orthorhombic Ca-Au-Ga compound Ca₂Au₃Ga [Pmm2]
functional: HSE06
elastic Debye temperature: 175.4 K

ferroelectric LiTaO₃ [R3c], (101̄0) in-plane biaxial strain of +1.6%, no out-of-plane cell relaxation
functional: GW (G0W0@PBEsol)
computed smallest direct gap: 5.443 eV
experiment: unstrained LiTaO3 (R3c): smallest direct gap = 4.9 eV (298 K)

orthorhombic tantalum zirconium carbide (Ta₂ZrC₃) [Immm]
functional: PBEsol
density of states within about 0.2 eV of the Fermi level: 0.287 states/eV per atom
Drude plasma energy (mean over directions): 6.709 eV
resistivity times mean free path, ρλ (mean over directions): 9.087 10⁻¹⁶ Ω m²

Sc3GeTe2 [Immm], on the lattice of Sc3SiTe2
functional: PBEsol
remark: without LO-TO splitting
top optical phonon: 252 cm-1

LiIrTe2 [P-3m1]
functional: r²SCAN+D3(BJ)-ATM
remark: doubtful: the gap is so narrow that the bands may be inverted
mean electron mass: 0.53 m_e

monoclinic ordered CaSn₀.₅Ge₀.₅Te₂ [P2/m]
functional: PBEsol
remark: doubtful
static permittivity: 43.9

cubic potassium hafnium niobium oxide (K₂HfNbO₆) [Fm3̄m]
functional: PET-OMAD-S (machine-learned potential)
bulk modulus: 160 GPa

rhombohedral ordered Zn₀.₅Mg₀.₅Se₀.₂₅Te₀.₇₅ [R3m]
functional: r²SCAN
volume: 29.3 Å³/atom

CdHgS2 [P3m1]
functional: HSE06
volume: 25.7 Å³/atom

cubic Ag₃AsSe₄ [P4̄3m], -2.4% biaxial strain parallel to (111)
functional: HSE06
volume: 26.0 Å³/atom

VCrW [I4mm]
functional: PBEsol
volume: 13.2 Å³/atom

hexagonal ordered V₂Si₀.₅Sn₀.₅C [P6̄m2], in the V₄GaSnC₂ lattice
functional: r²SCAN+SOC
density of states within about 0.2 eV of the Fermi level: 0.705 states/eV per atom